NaCe(CO3)2 (Pmc21, #26) by r2SCAN+U -> Ce 5d orbital occupancy per atom 1.1, band center ε_5d − E_VBM of occupied Ce states -5.56 eV, Ce 4f orbital occupancy per atom 1.2, band center ε_4f − E_VBM of occupied Ce states -0.21 eV, C 2p orbital occupancy per atom 1.4, band center ε_2p − E_VBM of occupied C states -7.78 eV
Ca2AgWO6 (P1, #1) by DFT (r2SCAN) -> Ag 4d orbital occupancy per atom 9.4, band center ε_4d − E_VBM of occupied Ag states -2.99 eV, W 5d orbital occupancy per atom 3.1, band center ε_5d − E_VBM of occupied W states -4.76 eV, O 2p orbital occupancy per atom 5.0, band center ε_2p − E_VBM of occupied O states -2.77 eV
LuRuH4 (Ama2, #40) by DFT (r2SCAN) -> Lu 5d orbital occupancy per atom 2.0, barycentre of the filled part of the Lu 5d band referenced to the Fermi energy -4.98 eV, Lu 4f orbital occupancy per atom 14, barycentre of the filled part of the Lu 4f band referenced to the Fermi energy -5.82 eV, Ru 4d orbital occupancy per atom 7.5, barycentre of the filled part of the Ru 4d band referenced to the Fermi energy -3.33 eV
Hf6IrSb2 (P-62m, #189) by DFT (r2SCAN) -> Hf 5d orbital occupancy per atom 3.1, barycentre of the filled part of the Hf 5d band referenced to the Fermi energy -2.12 eV, Ir 5d orbital occupancy per atom 7.8, barycentre of the filled part of the Ir 5d band referenced to the Fermi energy -3.60 eV, Sb 5s orbital occupancy per atom 1.4, barycentre of the filled part of the Sb 5s band referenced to the Fermi energy -10.59 eV